DFT results

rev-vdW-DF2 gives bulk solid Lu(C5H5)3 (molecular crystal, space group P212121, 4 formula units per primitive cell, hypothetical packing copied from the Yb analogue) (remark: this method missed its lab check on differences between like compounds; melting and decomposition are ignored; this method overstates metal-organics' vapor pressures, on average over tenfold; this functional's sublimation energies depend on the pseudopotentials) a log10(p_vap/Pa) at 25 °C of -4.6, a log10(p_vap/Pa) at 125 °C of 0.5, a log10(p_vap/Pa) at 175 °C of 2.1, a log10(p_vap/Pa) at 225 °C of 3.4 and a temperature giving 1 Torr saturation vapor pressure over the solid of 448 K. rev-vdW-DF2 gives solid Ga(C9H11F6N2O)(Me)2 (C9H11F6N2O has SMILES CN(C)CCN=C(C=C([O-])C(F)(F)F)C(F)(F)F) (P21/c molecular crystal, 4 f.u. per primitive unit cell, hypothetical packing using the In analogue as template, disorder reduced to one ordered configuration) (remark: this method missed its lab check on differences between like compounds; melting and decomposition are ignored; this method overstates metal-organics' vapor pressures, on average over tenfold; this functional's sublimation energies depend on the pseudopotentials) a log10(p_vap/Pa) at 25 °C of -0.5, a log10(p_vap/Pa) at 75 °C of 2.0, a log10(p_vap/Pa) at 125 °C of 3.9 and a temperature giving 1 Torr saturation vapor pressure over the solid of 351 K. PBE0-D4//rev-vdW-DF2 gives solid Al(iPr-guan)3 (molecular crystal, SG P-1, 2 f.u./primitive cell, hypothetical packing modeled on the In analog) (remark: the same calculation in rev-vdW-DF2 missed its lab check on differences between like compounds; melting and decomposition are ignored; this method overstates metal-organics' vapor pressures, on average over tenfold) a log10(p_vap/Pa) at 25 °C of -3.2, a log10(p_vap/Pa) at 200 °C of 4.3, a log10(p_vap/Pa) at 250 °C of 5.5, a log10(p_vap/Pa) at 300 °C of 6.5 and a temperature giving 1 Torr saturation vapor pressure over the solid of 404 K. rev-vdW-DF2 predicts that solid In(C5H10NOS)3 (C5H10NOS has SMILES CCN(CC)C(=O)[S-]) (P-1 phase, molecular solid, 2 formula units in each primitive cell) (remark: this method missed its lab check on differences between like compounds; melting and decomposition are ignored; this method overstates metal-organics' vapor pressures, on average over tenfold; a very soft mode may overstate the entropy and pressure; this functional's sublimation energies depend on the pseudopotentials) has a log10(p_vap/Pa) at 25 °C of -11.2, a log10(p_vap/Pa) at 175 °C of -0.2, a log10(p_vap/Pa) at 225 °C of 1.9, a log10(p_vap/Pa) at 275 °C of 3.7 and a temperature giving 1 Torr saturation vapor pressure over the solid of 504 K. PBE0-D4//rev-vdW-DF2 gives solid scandium acetylacetonate (Sc(acac)3) (molecular crystal, space group Pbca, 8 formula units per primitive cell, hypothetical packing copied from the V analogue) (remark: the same calculation in rev-vdW-DF2 missed its lab check on differences between like compounds; melting and decomposition are ignored; this method overstates metal-organics' vapor pressures, on average over tenfold; a very soft mode may overstate the entropy and pressure) a log10(p_vap/Pa) at 25 °C of -1.8, a log10(p_vap/Pa) at 75 °C of 1.4, a log10(p_vap/Pa) at 125 °C of 3.7, a log10(p_vap/Pa) at 175 °C of 5.5 and a temperature giving 1 Torr saturation vapor pressure over the solid of 363 K. PBE0-D4//rev-vdW-DF2 gives bulk solid BF3 (P-1 phase, molecular solid, 8 formula units in each primitive cell) (remark: the same calculation in rev-vdW-DF2 missed its lab check on differences between like compounds; melting and decomposition are ignored) a log10(p_vap/Pa) at -200 °C of -5.8, a log10(p_vap/Pa) at -150 °C of 1.9, a log10(p_vap/Pa) at -100 °C of 5.0, a log10(p_vap/Pa) at 25 °C of 8.1 and a temperature giving 1 Torr saturation vapor pressure over the solid of 126 K. r2SCAN-D4//rev-vdW-DF2 gives solid Ga(C4H10NO)(Me)2 (C4H10NO has SMILES CNCCC[O-]) (molecular crystal, space group P21, 2 formula units per primitive cell) (remark: the same calculation in rev-vdW-DF2 missed its lab check on differences between like compounds; melting and decomposition are ignored; this method overstates metal-organics' vapor pressures, on average over tenfold) a log10(p_vap/Pa) at 25 °C of -3.0, a log10(p_vap/Pa) at 100 °C of 0.9, a log10(p_vap/Pa) at 150 °C of 2.7, a log10(p_vap/Pa) at 200 °C of 4.1 and a temperature giving 1 Torr saturation vapor pressure over the solid of 407 K. r2SCAN+rVV10//rev-vdW-DF2 gives bulk solid ZrF4 (framework structure, space group P42/m, 8 formula units per primitive cell) (remark: the same calculation in rev-vdW-DF2 missed its lab check on differences between like compounds; melting and decomposition are ignored) a log10(p_vap/Pa) at 25 °C of -28.8, a log10(p_vap/Pa) at 400 °C of -3.9, a log10(p_vap/Pa) at 450 °C of -2.6, a log10(p_vap/Pa) at 500 °C of -1.4 and a temperature giving 1 Torr saturation vapor pressure over the solid of 978 K. rev-vdW-DF2 predicts that bulk solid BeCl2 (chain structure, space group Ibam, 2 formula units per primitive cell) (remark: this method missed its lab check on differences between like compounds; melting and decomposition are ignored; this functional's sublimation energies depend on the pseudopotentials) has a log10(p_vap/Pa) at 25 °C of -8.2, a log10(p_vap/Pa) at 250 °C of 1.3, a log10(p_vap/Pa) at 300 °C of 2.4, a log10(p_vap/Pa) at 350 °C of 3.3 and a temperature giving 1 Torr saturation vapor pressure over the solid of 561 K. PBE0-D4//rev-vdW-DF2 gives bulk solid W2Cl10 (molecular lattice, sp. gr. P-1, primitive-cell Z = 1, hypothetical packing borrowed from the Mo congener) (remark: the same calculation in rev-vdW-DF2 missed its lab check on differences between like compounds; melting and decomposition are ignored; the crystal's vibrations may need more k-points; the crystal's electronic state is unsure) a log10(p_vap/Pa) at 25 °C of -1.9, a log10(p_vap/Pa) at 75 °C of 0.5, a log10(p_vap/Pa) at 125 °C of 2.4, a log10(p_vap/Pa) at 175 °C of 3.8 and a temperature giving 1 Torr saturation vapor pressure over the solid of 390 K. PBE0-D4//rev-vdW-DF2 gives solid Al(C4H11N)(Me)Cl2 (C4H11N has SMILES CC(C)(C)N) (molecular crystal, P212121, Z = 4 (primitive cell)) (remark: the same calculation in rev-vdW-DF2 missed its lab check on differences between like compounds; melting and decomposition are ignored; this method overstates metal-organics' vapor pressures, on average over tenfold) a log10(p_vap/Pa) at 25 °C of -1.6, a log10(p_vap/Pa) at 100 °C of 1.9, a log10(p_vap/Pa) at 150 °C of 3.5, a log10(p_vap/Pa) at 200 °C of 4.8 and a temperature giving 1 Torr saturation vapor pressure over the solid of 380 K. rev-vdW-DF2 gives solid C2H8ClNOSi (SMILES C[N+]1(C)O[SiH2-]1Cl) (P-1 phase, molecular solid, 2 formula units in each primitive cell) (remark: this method missed its lab check on differences between like compounds; melting and decomposition are ignored; the molecule's bonding changes as it leaves the crystal; this functional's sublimation energies depend on the pseudopotentials) a log10(p_vap/Pa) at -50 °C of -0.1, a log10(p_vap/Pa) at 0 °C of 2.7, a log10(p_vap/Pa) at 25 °C of 3.7, a log10(p_vap/Pa) at 50 °C of 4.6 and a temperature giving 1 Torr saturation vapor pressure over the solid of 261 K. r2SCAN-D4//rev-vdW-DF2 predicts that solid Al2(C7H10F6NO2)2(Me)4 (C7H10F6NO2 has SMILES COCCNCC([O-])(C(F)(F)F)C(F)(F)F) (molecular crystal, SG P21/c, 2 f.u./primitive cell, hypothetical packing modeled on the In analog) (remark: the same calculation in rev-vdW-DF2 missed its lab check on differences between like compounds; melting and decomposition are ignored; this method overstates metal-organics' vapor pressures, on average over tenfold) has a log10(p_vap/Pa) at 0 °C of 0.1, a log10(p_vap/Pa) at 25 °C of 1.7, a log10(p_vap/Pa) at 50 °C of 2.9, a log10(p_vap/Pa) at 100 °C of 5.0 and a temperature giving 1 Torr saturation vapor pressure over the solid of 307 K. r2SCAN-D4//rev-vdW-DF2 gives bulk solid W(C6H6)(CO)3 (P21/m phase, molecular solid, 2 formula units in each primitive cell) (remark: the same calculation in rev-vdW-DF2 missed its lab check on differences between like compounds; melting and decomposition are ignored; this method overstates metal-organics' vapor pressures, on average over tenfold; a very soft mode may overstate the entropy and pressure) a log10(p_vap/Pa) at 25 °C of -2.8, a log10(p_vap/Pa) at 100 °C of 0.8, a log10(p_vap/Pa) at 150 °C of 2.5, a log10(p_vap/Pa) at 200 °C of 3.8 and a temperature giving 1 Torr saturation vapor pressure over the solid of 410 K. PBE0-D4//rev-vdW-DF2 gives solid Sn(Me)Cl3 (molecular crystal, space group Pna21) (remark: the same calculation in rev-vdW-DF2 missed its lab check on differences between like compounds; melting and decomposition are ignored; this method overstates metal-organics' vapor pressures, on average over tenfold) a log10(p_vap/Pa) at -25 °C of 0.2, a log10(p_vap/Pa) at 25 °C of 2.6, a log10(p_vap/Pa) at 75 °C of 4.3 and a temperature giving 1 Torr saturation vapor pressure over the solid of 287 K. r2SCAN-D4//rev-vdW-DF2 gives solid Ga(NMe3)H3 (molecular crystal, space group R3) (remark: the same calculation in rev-vdW-DF2 missed its lab check on differences between like compounds; melting and decomposition are ignored; this method overstates metal-organics' vapor pressures, on average over tenfold) a log10(p_vap/Pa) at -50 °C of -0.4, a log10(p_vap/Pa) at 0 °C of 2.2, a log10(p_vap/Pa) at 25 °C of 3.2, a log10(p_vap/Pa) at 50 °C of 4.0 and a temperature giving 1 Torr saturation vapor pressure over the solid of 271 K. PBE0-D4//rev-vdW-DF2 gives bulk solid SiBr4 (molecular crystal, space group Pa-3, 8 formula units per primitive cell) (remark: the same calculation in rev-vdW-DF2 missed its lab check on differences between like compounds; melting and decomposition are ignored) a log10(p_vap/Pa) at -50 °C of -2.0, a log10(p_vap/Pa) at 0 °C of 0.9, a log10(p_vap/Pa) at 25 °C of 1.9, a log10(p_vap/Pa) at 50 °C of 2.8 and a temperature giving 1 Torr saturation vapor pressure over the solid of 304 K. rev-vdW-DF2 gives solid W(C4H6)(CO)4 (C4H6 has SMILES C=CC=C) (molecular crystal, SG P-1, 2 f.u./primitive cell, hypothetical packing modeled on the Cr analog) (remark: this method missed its lab check on differences between like compounds; melting and decomposition are ignored; this method overstates metal-organics' vapor pressures, on average over tenfold; this functional's sublimation energies depend on the pseudopotentials) a log10(p_vap/Pa) at 0 °C of -0.1, a log10(p_vap/Pa) at 25 °C of 1.2, a log10(p_vap/Pa) at 50 °C of 2.3, a log10(p_vap/Pa) at 100 °C of 4.1 and a temperature giving 1 Torr saturation vapor pressure over the solid of 318 K. r2SCAN-D4//rev-vdW-DF2 gives solid Ta2(OiPr)8(OMe)2 (molecular crystal, space group P-1, 1 formula unit per primitive cell) (remark: the same calculation in rev-vdW-DF2 missed its lab check on differences between like compounds; melting and decomposition are ignored; this method overstates metal-organics' vapor pressures, on average over tenfold; a very soft mode may overstate the entropy and pressure) a log10(p_vap/Pa) at 25 °C of -2.4, a log10(p_vap/Pa) at 100 °C of 2.0, a log10(p_vap/Pa) at 150 °C of 4.1, a log10(p_vap/Pa) at 200 °C of 5.8 and a temperature giving 1 Torr saturation vapor pressure over the solid of 376 K. PBE0-D4//rev-vdW-DF2 predicts that bulk solid SbF3 (molecular crystal, space group Ama2, 2 formula units per primitive cell) (remark: the same calculation in rev-vdW-DF2 missed its lab check on differences between like compounds; melting and decomposition are ignored; the crystal's bond lengths may be wrong, to judge by measurements) has a log10(p_vap/Pa) at 25 °C of -4.8, a log10(p_vap/Pa) at 150 °C of 0.8, a log10(p_vap/Pa) at 200 °C of 2.2, a log10(p_vap/Pa) at 250 °C of 3.3 and a temperature giving 1 Torr saturation vapor pressure over the solid of 472 K. r2SCAN+rVV10//rev-vdW-DF2 predicts that solid Ni(C6H9O2)2 (C6H9O2 has SMILES CC(=O)C(C)=C(C)[O-]) (molecular crystal, space group P-1, 1 formula unit per primitive cell) (remark: the same calculation in rev-vdW-DF2 missed its lab check on differences between like compounds; melting and decomposition are ignored; a free molecule has an imaginary mode) has a log10(p_vap/Pa) at 25 °C of -7.7, a log10(p_vap/Pa) at 125 °C of -1.4, a log10(p_vap/Pa) at 175 °C of 0.6, a log10(p_vap/Pa) at 225 °C of 2.3 and a temperature giving 1 Torr saturation vapor pressure over the solid of 493 K. r2SCAN-D4//rev-vdW-DF2 predicts that solid Bi(OtBu)3 (molecular crystal, P63, Z = 6 (primitive cell)) (remark: the same calculation in rev-vdW-DF2 missed its lab check on differences between like compounds; melting and decomposition are ignored; this method overstates metal-organics' vapor pressures, on average over tenfold) has a log10(p_vap/Pa) at 25 °C of -1.1, a log10(p_vap/Pa) at 75 °C of 1.6, a log10(p_vap/Pa) at 125 °C of 3.6, a log10(p_vap/Pa) at 175 °C of 5.1 and a temperature giving 1 Torr saturation vapor pressure over the solid of 361 K. r2SCAN-D4//rev-vdW-DF2 predicts that solid C4H14N2Si2 (SMILES CN(C)N1[SiH2]CC[SiH2]1) (P21/c phase, molecular solid, 4 formula units in each primitive cell) (remark: the same calculation in rev-vdW-DF2 missed its lab check on differences between like compounds; melting and decomposition are ignored) has a log10(p_vap/Pa) at -50 °C of 0.6, a log10(p_vap/Pa) at 0 °C of 3.4, a log10(p_vap/Pa) at 25 °C of 4.5, a log10(p_vap/Pa) at 50 °C of 5.3 and a temperature giving 1 Torr saturation vapor pressure over the solid of 247 K. PBE0-D4//rev-vdW-DF2 predicts that bulk solid SiH3I (P21/c phase, molecular solid, 4 formula units in each primitive cell) (remark: the same calculation in rev-vdW-DF2 missed its lab check on differences between like compounds; melting and decomposition are ignored) has a log10(p_vap/Pa) at -100 °C of -0.9, a log10(p_vap/Pa) at -50 °C of 2.2, a log10(p_vap/Pa) at 0 °C of 4.2, a log10(p_vap/Pa) at 25 °C of 4.9 and a temperature giving 1 Torr saturation vapor pressure over the solid of 221 K.